First-principles data

r2SCAN on r2SCAN+rVV10 geometries run on m-HfO2 (-111) slab in vacuum (P21/c, 6 cation layers), no surface passivation, Sc incorporated on Hf sites of the second cation layer from the top, 2 per 44 Å² cell along with 1 oxygen vacancy (remark: not checked against measurements; includes a move of the O vacancy to the surface) finished: ΔE_sol for host + bixbyite Sc2O3 → Sc-doped host + monoclinic HfO2 = 0.451 eV per Sc, vacuum-level offset of the doped film minus that of the undoped film (dopant-side face relative to the opposite face) = -0.73 eV